Simulation summary

formula; symmetry; case; method; remark; result
adsorbed Rh atom on the mixed Rh–Si termination of B20-type RhSi(100); -; ideal surface with the energetically preferred termination; DFT-r2SCAN; "this method missed its lab check on pure metals' adatoms; a lower path may exist"; "activation energy for migration along the faster of two orthogonal surface axes 1.10 eV; activation energy of diffusion, formation plus migration (along the faster of two perpendicular surface axes, stoichiometric crystal at 300 °C) 2.24 eV; slow-axis migration energy (slower of two orthogonal surface axes) 1.62 eV; activation energy of diffusion, formation plus migration (along the slower of two perpendicular surface axes, stoichiometric crystal at 300 °C) 2.77 eV; migration barrier counted from the lowest metastable state on its path (along the slower of two perpendicular surface axes) 1.54 eV"
loss of OH from BCl(OH)₂ to give BCl(OH) in the gas phase; -; -; r2SCAN-D4//ωB97X-D3(BJ); not checked against measurements; bond dissociation energy (BDE) at 0 K 6.04 eV
YAl3N4; Cm; As on Y's site, an ordered alloy, in the growth that favours it most, with chemical potentials relative to the elements of -0.75 eV for As and -2.89 eV for Y; r2SCAN with HSE06 band edges; "the host itself is unstable; the chemical potentials are unsure; not checked against measurements"; "ΔEf(q = +2) with the Fermi energy at the VBM -3.33 eV; ΔEf(q = 0) with the Fermi energy at the VBM 2.18 eV"
gas-phase electron-impact dissociative ionization Y(OH) + e⁻ → OH⁺ + Y + 2e⁻; -; -; PBE0-D3(BJ)//ωB97X-D3(BJ); "not checked against measurements; an atom's spin-orbit lowering may be too small"; 0 K thermochemical limit for the reaction 18.39 eV
Mo(110)-(2×1)-O (θ = 1/2, 3-fold hollow sites); -; "C atom (bonded to 3 H and N; one of 8 alike) of intact adsorbed Hf(NMe2)4, adsorbed at a surface density of 0.89 × 10¹⁴ per cm²"; RPBE ΔSCF on r2SCAN+rVV10 geometries; "its lab check passed, but had no case like this; partly dissociated, with a bond stretched by over 18%; at best metastable, as a reacted form is lower; the hole is probably overscreened in this small cell; a charge-transfer final state, so the main line may lie higher"; C 1s BE (vs. EF, one-point calibration to experiment) 286.16 eV
aqueous [Cr(C2H4O7P2)(H2O)4]⁻; -; "octahedral, quartet, ligand bound by 2 phosphoryl O, protonated at alcohol O; ligand, in any protonation state: 1-hydroxyethane-1,1-diphosphonate"; ωB97M-V/SMD//B3LYP-D4 with 12 explicit outer waters; -; net IAO charge on the outer-sphere waters -0.06 e
Ge(001)-2×1 surface without adsorbates; -; band of the bend of GeH bonded to three Ge (2 modes per cell) at the reacting site after the step Si2H6(g) → Si2H5* + H* (at neighbouring atoms of two dimers in one row (bare Ge and bare Ge)), simulation cell of 2.6 nm²; DFT-PBEsol; "not checked against measurements; the product may have lower forms"; per-cell infrared absorption intensity for light polarized normal to the surface 0.2 km/mol
otherwise hydrogen-terminated Si(111) surface; -; reaction SiH3Cl(g) → SiH2Cl* + H* (dissociative adsorption) at two neighbouring top atoms (bare Si and bare Si), surface supercell of 1.15 nm²; rev-vdW-DF2//r2SCAN+rVV10; not checked against measurements; "binding energy before reaction (negative if bound) -0.30 eV; reaction energy with the separated reactants as the zero of energy, to the product -2.55 eV"
Y adatom on Al/Y-terminated D019 Al3Y(0001); -; without surface reconstruction; DFT-r2SCAN; "not checked against measurements; may include the magnetism of the slab's underside; uses lower magnetic states in which it wasn't relaxed; this ideal face wouldn't be stable in equilibrium"; effective formation energy at 300 °C relative to the stoichiometric bulk crystal 0.38 eV
gas-phase dissociative electron attachment e⁻ + TiCpH → TiCp + H⁻; -; -; r2SCAN-D4//ωB97X-D3(BJ); "not checked against measurements; a ground state's spin is unsure"; 0 K thermochemical limit for the reaction 2.40 eV
the gas-phase dissociation IO2⁺ → IO + O⁺; -; -; ωB97M-V//ωB97X-D3(BJ); "not checked against measurements; spin-contaminated"; dissociation energy at 0 K 5.98 eV
H-covered 4H-SiC(0001); -; "reaction SiH2Cl2(g) + H* → SiH2Cl* + HCl(g) (exchange with a surface group; the two bonds swap partners) at a surface Si atom, surface supercell of 0.98 nm²"; transition-state theory on RPBE//r2SCAN+rVV10; not checked against measurements; "log₁₀ of the rate of crossing the barrier from the gas, per free site, in s⁻¹, at p = 1 Torr and T = 1100 °C -10.7; log₁₀ of the rate of crossing the barrier from the gas, per free site, in s⁻¹, at p = 1 Torr and T = 1350 °C -8.6; log₁₀ of the rate of crossing the barrier from the gas, per free site, in s⁻¹, at p = 1 Torr and T = 1600 °C -7.1"
H₂F₃⁻-induced splitting of Si(OH)₃-OSiH₃ (SiO₂ model cluster) at its Si–O bond under aqueous conditions; -; associative alternative to the lowest reaction path identified, at 1 M etchant with 3 more explicit waters; LC-ωPBE-D3(BJ)/SMD//B3LYP-D4; this method missed its lab check; ΔG‡(25 °C, largest rise from reactants or any earlier minimum) 56.1 kJ/mol
w-Al₀.₆₇Sc₀.₃₃N with 6.25% Ti and 2.08% compensating vacancies on the cation sublattice; -; unstressed single-domain crystal, disorder represented by a single Al₂₈Sc₁₆Ti₃N₄₈ quasirandom cell; DFT (LDA); not checked against measurements; "stiffness tensor element c11 299 GPa; stiffness tensor element c12 172 GPa; stiffness tensor element c13 143 GPa; stiffness tensor element c33 144 GPa; stiffness tensor element c44 118 GPa"
the gas-phase reaction Ru(tmm)(CO)2 + HOSiH2OSiH2OH → RuH(OSiH2OSiH2OH)(tmm)(CO)2; -; "second reactant: a molecular model of a pair of neighbouring silanols; surface modeled: silica; tmm: trimethylenemethane"; ωB97X-D3(BJ); -; "triplet-path activation entropy from the free reactants (298 K, 1 bar) -172.7 J/(mol K); ZPE correction to ΔH‡ (triplet surface, relative to separated reactants) -19.3 kJ/mol"
gaseous MoS2; -; name: molybdenum disulfide; CCSD(T)//ωB97X-D3(BJ); "not checked against measurements; spin-contaminated"; "adiabatic ionization energy (AIE) 7.98 eV; anion vertical detachment energy 2.93 eV"
an O vacancy near the interface of amorphous HfO2 on amorphous Al2O3; -; 5.1 Å into the amorphous Al2O3 from interface 2, at a site bonded to 3 Al; DFT-HSE06; "one site in one model; not converged with the cell's size; a lower structure may be missing; this method missed its lab check; includes rebonding"; mass-weighted displacement ΔQ between charge states +2 and 0 13.3 amu^½ Å
single adatom of Ru at a step of type A (square microfacet) on Ag(111); -; -; transition-state theory on r2SCAN+rVV10; "this method missed its lab check on barriers; the adatom is metastable, as it's lower once it enters or rearranges the surface"; "edge-diffusion jump rate per path along the base of the step at 25 °C 400000 s⁻¹; edge-diffusion jump rate per path along the base of the step at 100 °C 9.8e+06 s⁻¹; edge-diffusion jump rate per path along the base of the step at 250 °C 3.8e+08 s⁻¹; edge-diffusion jump rate per path along the base of the step at 400 °C 2.9e+09 s⁻¹"
a-In–Ga–Zn–O with cation ratio In:Ga:Zn = 1:1:2; -; Zn atom (bonded to 4 O at 1.90 to 2.26 Å), pristine structure from quench run 4; HSE06 on r2SCAN geometries; "such values missed their lab check; a learned potential made the glass"; nuclear quadrupole coupling constant C_Q of ⁶⁷Zn 38.0 MHz
In-Ga-O in the amorphous phase (In:Ga at. ratio 1:1); -; "Ga atom (bonded to 4 O; to 5 O without the defect; 2.44 Å from the defect) at interstitial H (charge -1; as a hydroxyl; nearest metals Ga at 2.4 Å, Ga at 2.4 Å, Ga at 2.6 Å, In at 2.9 Å and In at 3.1 Å)"; DFT-r2SCAN; "such values missed their lab check; a learned potential made the glass; it may ionize in a larger cell; metals trap two of the electrons, and in HSE06 such forms are almost never as stable as charge +1; includes a lasting rearrangement of the glass"; "C_Q(⁷¹Ga) 8.7 MHz; quadrupolar asymmetry parameter ηQ 0.40"
Mo(NH₃)(PF₃)₂ on Mo/N-terminated β-Mo₂N(001); -; -; rev-vdW-DF2; some starts fell apart, so it may be short-lived; "net adsorbate charge (Bader partitioning of the electron density) -0.78 e; work-function difference between the surface with and without the adsorbate, one adsorbate per 1.62 nm² -0.16 eV; ω_max of the adsorbate (harmonic) 3439 cm⁻¹"
the gas-phase reaction AlH2(MeCp) → AlH + cyclo[C(CH3)CHCH2CHCH]; -; -; transition-state theory on ωB97M-V//PBE0-D3(BJ) with Lindemann falloff; "this method missed its lab check on main-group rates; a bond opens before this saddle, over an unknown barrier"; decadic logarithm of the maximum rate coefficient in s⁻¹ at 300 °C in 100 Pa of N₂ -6.9
bare WC(0001), ending in W; -; "reaction [C6H5N]H* + Ru(EtCp)2 → [C6H5N]Ru(EtCp)* + EtCpH (Ru(EtCp)2 = bis(ethylcyclopentadienyl)ruthenium) at a full inhibitor layer of aniline (bound by aniline → C6H6N* + ½ H2; 3.4 per nm²), supercell area of 0.88 nm²"; r2SCAN+rVV10; not checked against measurements; "ETS − E(separated reactants) 1.25 eV; adsorbed-product state energy with respect to the isolated reactants 0.56 eV; reaction energy including product desorption, relative to the separated reactants 2.10 eV"
formation of Al(CH₃CH(CH₂)CH₃)2* and F* from Al(CH₃CH(CH₂)CH₃)2F* on the Al₃Ta(110) slab terminated by Al atoms; -; -; rev-vdW-DF2; this method puts whole depositions too far uphill; reaction energy for separately adsorbed reactants and products 0.68 eV